| Crystal | Symmetry | System | Theory | Remark | Result |
|---|---|---|---|---|---|
| orthorhombic Ta2V6Pd | Immm | - | HSE06 | - | calculated Eg 0.00 eV |
| VCrCl4I2 | C2/m | - | rVV10 | not the ground state | maximum zone-centre phonon frequency ω_max of the modelled cell 344.0 cm^-1; highest spin magnetic moment among all atomic sites 2.730 μB |
| tetragonal YCu4P2 | P4_2/mnm | (001) facet, 3.7 Å thick film | r²SCAN | - | average distance from each atom to its closest neighbor 2.354 Å; slab thickness between the outermost nuclei 1.986 Å; minimum nearest-neighbour distance 2.273 Å |
| Pt3Ag | I4/mmm | Pb substituting for Ag, 20% Pb | HSE06 | - | density of states within about 0.4 eV of the Fermi energy 0.776 states/eV per atom |
| tetragonal ordered MgSe0.2Te0.8 | I-4m2 | - | HSE06 | - | volume 32.0 Å³/atom |
| orthorhombic CoCuAl2 | Cmme | - | MS-B86bl | - | volume 12.3 Å³/atom |
| NbCo4Ag | F-43m | neutral Nb-on-Ag antisite, 24-atom cell, from the pure elements | r²SCAN | - | formation energy -1.00 eV |
| monoclinic TiSnS4 | P2_1/c | - | r2SCAN+SOC | - | formation energy per atom -0.76 eV per atom |
| Pb8Se3Te5 | P2/m | - | PBEsol | - | volume 31.5 Å³/atom |
| tetragonal CaNiPN | P4/nmm | (100) facet, 5.4 Å thick film | r2SCAN+rVV10 | - | work function Φ 3.30 eV |
| monoclinic Ag3Br2Cl3 | Cm | - | PET-OMat-S (machine-learned potential) | - | modulus of rigidity (Hill average) 6.15 GPa; Hill-averaged Young's modulus 15.79 GPa; maximum zone-centre phonon frequency ω_max of the modelled cell 261.9 cm^-1; alloy formation enthalpy from the C2/m parent compounds Ag3Cl5 and Ag3Br5 0.505 meV per atom; Poisson's ratio (Hill) 0.283; longitudinal wave velocity of the polycrystalline aggregate 2.171 km s⁻¹ |
| cubic TaNbMoCr | F-43m | Ag substituting for Mo, 1 in every 8 substituted | r2SCAN+SOC | doubtful: it includes the strain energy of another functional's geometry | ΔE_sub 1.50 eV |